diamond cubic Si (space group Fd3̄m), As–Sb defect pair (As_Si–Sb_Si), overall spin moment 1 μB when the defect charge is +1, 0 μB when it is 0 by r2SCAN (remark: it has rearranged away from the named sites; the pair isn't bound at some charges; one vibration describes it poorly; such values missed their lab check) => Huang–Rhys factor in charge state +1, starting from the geometry of charge state 0 49, accepting-mode phonon energy ħΩ for charge state +1, along the +1/0 configuration coordinate 14 meV, accepting-mode phonon energy ħΩ for charge state 0, along the +1/0 configuration coordinate 11 meV
cubic Y₂O₃ (space group Ia3̄), substitutional Co on the Y site (Co_Y), 6-fold O-coordinated Y site, mean distance 2.28 Å, total magnetic moment 3 μB for q = -1 and 2 μB for q = -2, metastable configuration for q = -1 by HSE06 (remark: one vibration describes it poorly; such values missed their lab check) => Huang–Rhys factor in charge state -1, starting from the geometry of charge state -2 59, accepting-mode phonon energy ħΩ for charge state -1, along the -1/-2 configuration coordinate 22 meV, Huang–Rhys factor in charge state -2, starting from the geometry of charge state -1 66, accepting-mode phonon energy ħΩ for charge state -2, along the -1/-2 configuration coordinate 20 meV
hexagonal GeO₂, substitutional F on the O site (F_O), total magnetic moment 1 μB for q = 0 and 0 μB for q = -1, metastable configuration at q = 0 by HSE06 (remark: one charge is never the lowest (negative U); it has rearranged away from the named sites; one vibration describes it poorly; such values missed their lab check) => Huang–Rhys factor in charge state 0, starting from the geometry of charge state -1 130, accepting-mode phonon energy ħΩ for charge state 0, along the 0/-1 configuration coordinate 16 meV, Huang–Rhys factor in charge state -1, starting from the geometry of charge state 0 79, accepting-mode phonon energy ħΩ for charge state -1, along the 0/-1 configuration coordinate 26 meV, emission FWHM at 0 K for hole capture in charge state -1 0.48 eV
HfZrO₄ (hafnium zirconium oxide) (space group Pc), Mg–H defect pair (Mg_Hf–Hᵢ), overall spin moment 1 μB when the defect charge is -2, 0 μB when it is -3 by r2SCAN (remark: one charge is never the lowest (negative U); the pair isn't bound at some charges; one vibration describes it poorly; such values missed their lab check) => Huang–Rhys factor in charge state -2, starting from the geometry of charge state -3 26, accepting-mode phonon energy ħΩ for charge state -2, along the -2/-3 configuration coordinate 78 meV, accepting-mode phonon energy ħΩ for charge state -3, along the -2/-3 configuration coordinate 42 meV
wurtzite GaN, Ta interstitial (Taᵢ), total magnetic moment 1 μB for q = +2 and 0 μB for q = +1, metastable configuration at q = +1 by r2SCAN (remark: the same atoms are lower as another defect; one charge would lose its carrier to a band; one vibration describes it poorly; such values missed their lab check) => Huang–Rhys factor in charge state +2, starting from the geometry of charge state +1 23, accepting-mode phonon energy ħΩ for charge state +2, along the +2/+1 configuration coordinate 19 meV, accepting-mode phonon energy ħΩ for charge state +1, along the +2/+1 configuration coordinate 20 meV, emission FWHM at 0 K for hole capture in charge state +1 0.31 eV